Simulation summary

[rev-vdW-DF2] SiHI2(ads) → SiI2(ads) + H(ads) on Si-terminated tetragonal WSi2(112) (remark: not checked against measurements; a pose with a barely broken bond is lower): ΔE_rxn (species adsorbed separately) = -0.42 eV
[r2SCAN on r2SCAN+rVV10 geometries] gaseous bis(acetylacetonato)tin (Sn(acac)2), C atom (bonded to 3 H and C; one of 4 alike), isolated molecule: Bader charge on C in the ground state = 0.04 e, Bader charge of C with the core hole (hole charge included) = -1.10 e, spread of initial-state C 1s binding-energy shifts over like sites (maximum minus minimum) = 0.09 eV